DFT results

compound; space group; case; functional; remark; highest phonon wavenumber at q = 0 (without LO–TO splitting) [cm⁻¹]
LiAlI4; I-4; -; r2SCAN meta-GGA; without LO-TO splitting; 335
tetragonal VNi2Ag; No. 123; -; r2SCAN meta-GGA; without LO-TO splitting; 289
trigonal SrPbWO6; No. 149; -; PET-OMat-S (machine-learned potential); without LO-TO splitting; 723
monoclinic W2MoS6; No. 8; ε_biax = +2.4% in the (001) plane; rVV10; without LO-TO splitting; 421
rhombohedral Ga3AlN2As2; No. 160; -; r2SCAN meta-GGA; without LO-TO splitting; 681
trigonal Cs2ZrCl6; No. 164; +1% strain applied along the [1-100] axis; DFT (PBEsol); without LO-TO splitting; 317
tetragonal La2Ga2AlAs5; No. 119; -; r2SCAN meta-GGA; without LO-TO splitting; 333
monoclinic V3Zn6Al2Ga; No. 12; under 4 GPa; DFT (PBEsol); without LO-TO splitting; 371